First-principles data

| crystal | case | method | remark | binding energy (positive if bound) relative to interstitial H 3.2 Å into the amorphous SiO2 (Fermi level at the CBM of monoclinic HfO2) [eV] |
|---|---|---|---|---|
| H-decorated V_O near the interface between the (001) face of monoclinic HfO2 and amorphous SiO2 | 0.2 Å into the monoclinic HfO2 from interface 1 | r2SCAN | one site in one model; not checked against measurements | 1.30 |